With MACE-MPA-0 (machine-learned potential), we obtain for CuAgGa2S2Se2 in No. 1 a heat of formation of -0.50 eV/atom.

Calculations on HfVAl2 in No. 139 with DFT-HSE06 (remark: without LO-TO splitting) yield a highest optical phonon frequency at Γ of 322 1/cm.

Calculations on WIrTiAl in No. 216 (lattice fixed to that of NbIrTiAl) with HISS yield a lowest ω_opt(Γ) (< 0 if imaginary) of 67.87 1/cm.

With MGGAC, we obtain for HgP2 in No. 12 a calculated bandgap of 0.00 eV.

With DFT-r2SCAN, we obtain for AlSn3Cu2 in Fmm2 (-3.6% uniaxial strain along [010]) a longest Sn bond length in the first coordination shell of 3.528 Å and a mean ε_trans of 1.371 %.

With DFT-PBEsol, we obtain for ordered Mg0.2Cd0.8O in No. 87 (under biaxial strain of -1% in the (100) plane) a lowest ω_opt(Γ) (< 0 if imaginary) of 106.7 1/cm.

With DFT-HSE06, we obtain for Y2Pt3CuAl2 in No. 156 (remark: doubtful: it includes the strain energy of another functional's geometry) a heat of formation of -1.15 eV/atom.

With HSE06+D3, we obtain for PtS2Cl2 in No. 12 (uniaxial [010] strain of +2.4%) a longest S bond length in the first coordination shell of 2.060 Å and a mean ε_trans of -0.637 %.

With DFT-PBEsol, we obtain for In2GaP2Sb in No. 156 a B0 of 58 GPa.

With DFT-r2SCAN, we obtain for RbAg2CuS2 in No. 139 (lattice fixed to that of RbNa2CuS2) a lowest ω_opt(Γ) (< 0 if imaginary) of -36.60 1/cm.

Calculations on MgLuAu2Zn2 in P-3m1 with vdW-DF-C09 yield a heat of formation of -0.54 eV/atom.

Calculations on double perovskite Sr2AlTaO6 with DFT-HSE06 yield a calculated smallest valence-to-conduction band gap at the same k-point of 5.274 eV.

With TM, we obtain for La2Pt2SbP in No. 156 an average DOS within approximately ±0.2 eV of the Fermi level of 0.440 states/eV per atom.

Calculations on BaO in P42/mnm with r2SCAN+rVV10 yield a calculated bandgap of 1.86 eV. As measured, BaO (rocksalt, Fm-3m) has a band gap of 4.0 eV.

With DFT-HSE06, we obtain for NaMgAuF6 in No. 149 (remark: doubtful: the cells may be in different spin or electronic states, so their differences needn't come from the stated change; without LO-TO splitting) a highest optical phonon frequency at Γ of 858 1/cm.

With AM05, we obtain for Li3Ti3Ir3SnSi2 in No. 44 (remark: doubtful) a harmonic average of the effective mass of holes over crystal directions of 0.856 m_e.

With DFT-r2SCAN, we obtain for Cu2SiS2Te in Imm2 (at 12 GPa) a lowest ω_opt(Γ) (< 0 if imaginary) of 57.37 1/cm.

With DFT-HSE06, we obtain for Ba4CdTe5 in No. 139 (remark: without LO-TO splitting) a highest optical phonon frequency at Γ of 159 1/cm.

With DFT (LDA), we obtain for La4IrIn3 in No. 25 (remark: doubtful: it includes the strain energy of another functional's geometry) a heat of formation of -0.47 eV/atom.

Calculations on SrPbF4 in No. 166 with DFT-PBEsol yield a harmonic average of the effective mass of holes over crystal directions of 4.766 m_e, a Hill shear modulus of 28.67 GPa, a Hill Young's modulus EH of 76.32 GPa, an elastic stiffness c11 of 112.2 GPa and an elastic stiffness c12 of 55.59 GPa.

Calculations on HfSn2GeO8 in Pmmm with DFT-r2SCAN (remark: without LO-TO splitting) yield a highest optical phonon frequency at Γ of 843 1/cm.

With DFT-PBEsol, we obtain for RbTaSe2 in P-6m2 a heat of formation of -0.91 eV/atom.

With DFT-HSE06, we obtain for AuBiOTe in No. 129 a volume of 20.9 A^3/atom.

Calculations on WVRu6 in No. 187 with PET-MAD-S 1.6 (machine-learned potential) yield a B0 of 248 GPa.